Simulation summary

With r2SCAN meta-GGA, we obtain for the (10-2) surface of Sr2ZnUO6 (P21/c) a surface energy σ of 0.9 J/m2. With r2SCAN (on a learned potential's structures, which DFT didn't relax again where its forces were small, with any size correction from that potential's own relaxations), we obtain for zircon-type tantalum borate (remark: here with no correction for the supercell's size) an activation barrier for oxygen vacancy migration in three dimensions of 2.22 eV. With DD-r2SCANH with spin-orbit coupling, we obtain for monoclinic Sr$_4$Sn$_5$GeO$_{16}$ (Cm, no. 8) a DD-r2SCANH minimum direct gap minus fundamental gap of 0.02 eV. With DFT (PBEsol), we obtain for Zn2GeS4 (I-42m) a temperature coefficient of the bandgap dE_g/dT around 300 K, excluding thermal expansion of -0.691 meV/K, an electronic dielectric constant calculated with PBEsol of 6.10, an ε$_0$ (PBEsol) of 9.1 and a mean polar-mode phonon energy ħω from DFT-PBEsol of 36 meV. Calculations on monoclinic CaRuSi$_2$(001) (P2$_1$/m, no. 11) with RPBE yield a DFT-RPBE NH$_2$ adsorption energy of -0.42 eV, a DFT-RPBE N$_2$ adsorption energy of -0.09 eV and a DFT-RPBE adsorption energy of NH$_2$ relative to that of N$_2$ of -0.33 eV. With r2SCAN meta-GGA, we obtain for Ca4SeS3 (Pm-3m) an atomic volume of 24 Å^3/atom. With BEEF-vdW, we obtain for tetragonal HfPd$_6$Sn (P4/mmm, no. 123) a calculated bandgap energy of 0.0 eV. With HSE06 hybrid DFT, we obtain for tetragonal BaCa$_2$Ti$_2$O$_7$ (I4/mmm, no. 139) a calculated bandgap energy of 3.3 eV. With r2SCAN meta-GGA, we obtain for the (101) surface of ZrO2 (P42/nmc) a surface energy σ of 1.2 J/m2. As measured, ZrO2 (tetragonal, P42/nmc) has a mean surface energy of 0.9 J/m² (nanostructure, surface enthalpy, nanocrystalline samples, area from XRD crystallite size, oxide melt solution calorimetry). With r2SCAN meta-GGA, we obtain for MnPt7Ge2 (I4/mmm) a max. atomic moment of 4.18 μB, a magnetization of 0.00 T, a Fermi-level spin polarization magnitude of 0.00 % and a min(E$_{non}$-FM) − E$_{FM}$ of -10 meV per magnetic atom. With r2SCAN meta-GGA, we obtain for the (110) surface plane of orthorhombic La$_2$CuO$_4$ (lanthanum cuprate) (Cmce, no. 64) a surface energy σ of 1.0 J/m2. Calculations on trigonal Mo$_2$AlGe$_3$(11-20) (P3$_2$12, no. 153) with r2SCAN meta-GGA yield a surface energy σ of 1.8 J/m2. Calculations on trigonal Ca$_2$RhZn$_6$ (P-3m1, no. 164) with r2SCAN meta-GGA yield a modulus of rigidity of 26 GPa and a modulus of elasticity of 68 GPa. With r2SCAN meta-GGA, we obtain for tetragonal FeGa$_2$Se$_4$ (P-42m, no. 111) a lowest energy change on exchanging the positions of two dissimilar atoms of 0.27 eV. Calculations on ilmenite-type magnesium metastannate (R-3, no. 148) with HSE06 hybrid DFT yield a calculated minimum direct band gap of 4.82 eV, a calculated fundamental gap including spin–orbit effects of 4.59 eV, a volumetric mass density of 5.64 g/cm3 and a formation energy with respect to competing phases of 15 meV/atom. Measurements on MgSnO3 (phase not stated) find an optical gap of 3.38 eV (film, direct allowed, spray-deposited from 1:1 Mg:Sn solution, annealed at 500 C, Tauc plot). Calculations on rhombohedral Rb$_6$SeI$_4$ (R-3c, no. 167) with TDDFT on the F centre (PBE0, in an embedded cluster) yield a mean F-band absorption energy E$_{abs}$ from time-dependent DFT of 1.57 eV, a lowest F-center absorption energy (TDDFT) of 1.38 eV and a splitting of the F-center band components at the TD-DFT level of 0.39 eV.